Simulation summary

tantalum nitride in P-62m, no. 189, ε phase, uniaxial tension along [2-1-10], other stresses relaxed by DFT (PBEsol) (remark: not checked against measurements) -> engineering tensile strain at the peak stress 20.5 %
hafnium disilicide in Cmcm, no. 63, C49, cell axes c < a < b, [010] tensile loading with transverse stresses relaxed to zero by DFT (PBEsol) (remark: not checked against measurements) -> engineering tensile strain at the peak stress 21.4 %
dinickel silicide in Pnma, no. 62, structure type Co$_2$Si, lattice parameters b < a < c, [100] tensile test under uniaxial stress conditions by r2SCAN meta-GGA (remark: not checked against measurements) -> engineering tensile strain at the peak stress 6.6 %
aluminum arsenide in F-43m, no. 216, [211] tensile deformation with full transverse and shear relaxation by r2SCAN meta-GGA (remark: not checked against measurements) -> engineering tensile strain at the peak stress 20 %